With PET-OMat-S+D3(BJ) (machine-learned potential), we obtain for a nanosheet of HfSSe (P3m1, No. 156) (1-layer) a cleavage energy of 0.4 J/m2.
With GGA-PBE, we obtain for Ni substituting for Fe (14-fold site) in Fe8CN (Fm-3m) (6.25% Ni) a lattice constant a of 7.556 Å, a mean distance from the doped site to its 2 nearest neighbours of 1.874 Å and a change in volume per atom of -0.775 %.
Calculations on the (001) face of intermetallic CoCu3 (C2/c, No. 15) (5.3-Å-thick slab) with GGA-PBEsol yield a surface energy of 2.1 J/m2.
Calculations on the (001) surface of PdSn4 (Ccce) (9.8 Å film) with LDA yield a density of states within about 0.2 eV of the Fermi level of 0.616 states/eV per atom.
With GGA-PBE, we obtain for Si3GeN4O2 (P1, No. 1) a bulk modulus of 117 GPa.
With GW (G0W0 from PBE), we obtain for NaLiVBiO6 (R3) a calculated band gap of 2.3 eV.
Calculations on Hf8Al3Ge (P422) with GGA-PBEsol (remark: doubtful) yield an energy of mixing from Hf2Ge and Hf2Al in the I4/mcm structure of -9.167 meV/atom.
With PBE0@PBE, we obtain for the (11-20) surface of KInS2 (R-3m) (3.9 Å film) an ionization potential of 6.4 eV.
With GGA-PBEsol, we obtain for Zr2ScN3 (zirconium scandium nitride) (Immm, No. 71) a volume of 12 Å³/atom.
With r²SCAN, we obtain for the (110) face of intermetallic Li2AuGa (F-43m, No. 216) (4.4-Å-thick slab) a mean distance to the nearest neighbour of 2.561 Å, a distance between the film's outermost nuclei of 3.014 Å and a shortest distance between two atoms of 2.495 Å.
Calculations on a nanosheet of Be2PI (R3m, No. 160) (1-layer) with PBE+D3(BJ) yield a mean distance to the nearest neighbour of 2.173 Å, a height between the outermost atoms of 3.353 Å and a lattice constant a of 3.706 Å.
With optB88-vdW, we obtain for a (110) film of NbO (about 8 Å thick) a work function of 3.7 eV.
Calculations on the (100) face of TiSe (titanium selenide) (Pnma, No. 62) (6.4-Å-thick slab) with PET-OMat-S (machine-learned potential) yield a surface energy of 1.0 J/m2.
With PBE+D3, we obtain for the (100) face of BiCuSeO (P4/nmm, No. 129) (4.0-Å-thick slab) (remark: doubtful: it includes the strain energy of another functional's geometry) a surface energy of 0.7 J/m2.
With SevenNet-0+D3(BJ) (machine-learned potential), we obtain for spinel CdIn2O4 (Fd-3m) a formation energy of -1.5 eV/atom.
With AM05, we obtain for HfZrCN (P4/mmm, No. 123) a density of states within about 0.4 eV of the Fermi level of 0.223 states/eV per atom.
Calculations on a neutral vacancy on the tellurium sublattice (V_Te) (site 1 of 6) in Cd5HgTe6 (cadmium mercury telluride) (P3m1, No. 156) (36-atom supercell) with revPBE yield a calculated widest gap near the Fermi level of 1.170 eV and a calculated gap between filled and empty levels of 1.170 eV.
With r²SCAN, we obtain for neutral antisite niobium on the lanthanum sublattice (Nb_La) in Ba2LaNbO6 (barium lanthanum niobium oxide) (C2/m, No. 12) (40-atom supercell) a mean outward shift of the defect site's first shell of neighbours of -0.268 Å and a largest shift of a host atom of 0.474 Å.
Calculations on the (010) face of ordered WSi1.5Ge0.5 (Amm2, No. 38) (6.9-Å-thick slab) with GGA-PBEsol yield a work function of 4.4 eV.
Calculations on the (11-20) face of Y2Pt2BiSb (yttrium platinum bismuth antimonide) (R3m, No. 160) (9.4-Å-thick slab) with GGA-PBE yield a mean distance to the nearest neighbour of 2.791 Å, a distance between the film's outermost nuclei of 7.609 Å and a shortest distance between two atoms of 2.700 Å.
With GGA-PBEsol, we obtain for the (100) surface of HfSnO4 (Cmmm) (16.9 Å film) an ionization potential of 7.4 eV.
With r²SCAN, we obtain for Hf4N3 (I4/mmm) a density of states within about 0.2 eV of the Fermi level of 0.419 states/eV per atom.
With GGA-PBE, we obtain for the (001) surface of MgO (Fm-3m) (17.0 Å film) an ionization potential of 5.2 eV. In experiments on MgO (Fm-3m), the ionisation energy is 6.7 eV (MIES).
With LDA, we obtain for nitrogen replacing oxygen (N_O) in calcite-type InBO3 (16.7% N doping) a net spin moment of the cell of 1 μB and a largest spin moment on one atom of 0.420 μB.
With WC, we obtain for Zn4SSe2Te (P3m1) a calculated smallest direct gap of 0.281 eV.
With PET-MAD-S 1.6 (machine-learned potential), we obtain for the (10-10) face of NiAs-type MoN (5.0-Å-thick slab) a surface energy of 0.7 J/m2.
With LDA, we obtain for a neutral Mo vacancy (site 1 of 3) in TiMo3S4Se4 (Pmm2) (24-atom cell, from the pure elements) (remark: doubtful: it includes the strain energy of another functional's geometry) a formation energy of 2.9 eV.
With PBE+D3(BJ), we obtain for a neutral F interstitial in SnGeO4 (Cmmm) (24-atom cell) a net spin moment of the cell of 1 μB and a largest spin moment on one atom of 0.758 μB.
With LDA, we obtain for a nanosheet of GeSb2Se4 (R3m, No. 160) (2 layers thick) (remark: doubtful) a work function of 4.6 eV.
Calculations on zinc replacing gallium (Zn_Ga) (6-fold site) in ordered In0.5Ga0.5Sb (Cm, No. 8) (substitution level 1/8) with LDA (remark: doubtful: it includes the strain energy of another functional's geometry) yield a substitution energy of 0.2 eV.
With RPBE, we obtain for Zn substituting for Be in Be4NiSi (F-43m) (1 in 16) (remark: doubtful) a density of states within about 0.4 eV of the Fermi level of 0.258 states/eV per atom.
With r²SCAN+D3(BJ), we obtain for a nanosheet of ordered Sn0.75Ge0.25Se2 (P-3m1, No. 164) (1-layer) an ionization potential of 6.2 eV.